{"formula": "trigonal Ca₂Ga₂Se₂S₃", "sg": "P3̄m1, No. 164", "xc": "HSE06", "calculated band-gap energy [eV]": 1.9}
{"formula": "tetragonal Cu₂BeGeS₄", "sg": "I4̄, No. 82", "xc": "r2SCANh", "net magnetic moment μ [μ_B/atom]": 0.0}
{"formula": "monoclinic Fe₅Ni₂", "sg": "C2/m, No. 12", "xc": "r2SCAN", "modulus of rigidity [GPa]": 66, "elastic modulus (E) [GPa]": 176}
{"formula": "Sc2Zn2Al", "sg": "Cmmm", "xc": "r2SCAN", "heat of formation [eV per atom]": -0.4}
{"formula": "PrTeI", "sg": "Pmmn", "case": "interstitial H", "xc": "r2SCAN+rVV10, against HSE06's band edges", "remark": "4f levels left out", "deepest defect transition level, from the nearer of the VBM and CBM [eV]": 1.03, "position of the defect's donor level below E_CBM [eV]": 1.17, "defect acceptor level above the valence band edge [eV]": 1.03, "ΔE_form(H_i, q = +1) at the VBM [eV]": 0.71}
{"formula": "tetragonal LaPd₂Zn₉", "sg": "I4₁/amd, No. 141", "case": "neutral Zn vacancy defect (VZn)", "xc": "r2SCAN", "change in net magnetic moment per vacancy [Bohr magnetons]": 0.00}
{"formula": "monoclinic Hf₈C₃N₄", "sg": "C2/m, No. 12", "xc": "r2SCAN", "mean atomic volume [A^3/atom]": 13}
{"formula": "orthorhombic RbPt₅Ge₃", "sg": "Cmcm, No. 63", "xc": "r2SCAN", "mean atomic volume [A^3/atom]": 19}